{"compound": "c-BN", "system": "C_B-V_B, charge 0, spin 1, about Cs symmetry, nucleus: B with 4 N at 1.52 to 1.59 Å, 3.05 Å from the atom with the most spin, mean of 2 alike", "method": "DD-PBE0 on HSE06 geometries", "¹¹B Fermi contact term A_iso [MHz]": -7.06, "axial part b of the boron-11 hyperfine tensor (where A∥ = a + 2b) [MHz]": 1.40, "boron-11 quadrupole coupling constant (QCC) [MHz]": -0.41, "net spin within the atom's Voronoi cell [electrons]": -0.003}